Computed values

With r2SCAN, we obtain for the N<sub>O</sub> defect in yttrium orthoaluminate in R-3c (with 16.7% nitrogen) (remark: doubtful) a largest spin moment on one atom of 0.525 μB. Calculations on the (11-20) surface of FeCo2 in P-6m2 (4.9 Å film) with PBEsol yield a mean distance to the nearest neighbour of 2.355 Å, a distance between the film's outermost nuclei of 3.733 Å and a shortest distance between two atoms of 2.338 Å. Calculations on TaNb<sub>5</sub>C<sub>2</sub>N<sub>4</sub> in Cm with PET-OMat-S (machine-learned potential) yield a volume of 11.9 Å³ per atom. With WC, we obtain for ordered Sn<sub>0.25</sub>Ge<sub>0.75</sub> in P6<sub>3</sub>mc a density of states within about 0.4 eV of the Fermi level of 0.086 states/eV per atom. With MACE-MPA-0+D3(BJ) (machine-learned potential), we obtain for ScInO<sub>3</sub> in R-3 a lowest optical phonon at the zone centre (negative if imaginary) of 137.3 cm⁻¹. Calculations on the neutral C<sub>i</sub> defect in δ-molybdenum mononitride in P6<sub>3</sub>mc (32-atom host supercell, Mo-rich regime) with PET-MAD-S 1.6 (machine-learned potential) yield a formation energy of 3.08 eV. With PBE, we obtain for the (110) facet of SnHfO<sub>4</sub> in I4<sub>1</sub>md (4.8 Å thick layer) an electron affinity of 5.45 eV. Calculations on the (0001) facet of 2H-silver (14.1 Å thick layer) with LDA yield a density of states within about 0.2 eV of the Fermi level of 0.291 states/eV per atom.